| compound | space group | system | method | remark | mean electron mass [m_e] | expt. |
|---|---|---|---|---|---|---|
| oxygen | C2/m | at 6 GPa | HSE06+D3(BJ) | - | 1.04 | - |
| AlB₄N₅ | I4̄m2 | -0.5% biaxial strain in the (100) plane | DFT (LDA) | - | 0.50 | - |
| C12H10Cl2HgN2O4 | P-1 | -4.5% biaxial strain in the (001) plane, other dimensions held | rVV10 | - | 4.07 | - |
| TaYN₂O | Ima2 | - | DFT-PBEsol | - | 0.42 | - |
| B₆NP₅ | Pmm2 | - | r²SCAN+D4 | - | 0.37 | - |
| gallium niobate | C2/m | +1.5% biaxial strain in the (001) plane | DFT-PBEsol | - | 1.88 | - |
| Pb₃Ge₅Se₂Te₆ | Cm | - | LAK | - | 0.42 | - |
| ordered Mg₀.₅Cd₀.₅Cl | C2/m | - | HISS | doubtful | 0.15 | - |
| anatase-type tin dioxide | I4₁/amd | - | optB88-vdW | - | 0.18 | SnO2 (P42/mnm): electron mass = 0.3 m_e (density-of-states) |
| Hf2RuPdP2 | P-4m2 | - | TPSS | - | 0.43 | - |
| Hg₃Cd₃SSe₅ | P3m1 | - | hybrid DFT (HSE06) | - | 0.06 | - |
| C₆H₆BFO₂ | P2₁/c | -1% biaxial strain in the (010) plane | r²SCAN+D3(BJ) | doubtful | 2.84 | - |